junction between β-Al0.75Ga1.25O3 and β-Al0.25Ga1.75O3, (−201) orientation, at the in-plane lattice constant of β-Al0.25Ga1.75O3 / a dielectric-dependent hybrid + SOC (remark: this method failed a lab check: barrier for holes) / hole barrier from the first layer into the second -0.104 eV
tetragonal Ta2Si(101)/orthorhombic NiFe2O4(100) [spinel (110)] / r²SCAN+rVV10 with HSE06 band edges (remark: this method failed a lab check: a barrier's change between two metals on one substrate) / electron barrier 0.75 eV / hole barrier 1.77 eV
cubic NdCd(110)/orthorhombic GdScO3(100) / r²SCAN+rVV10 with HSE06 band edges (remark: this method failed a lab check: a barrier's change between two metals on one substrate; 4f levels left out) / electron barrier 2.09 eV / hole barrier 4.19 eV
4H-SiC(000-1)/Ni4B3 interface / r2SCAN / interface energy 1.62 J/m²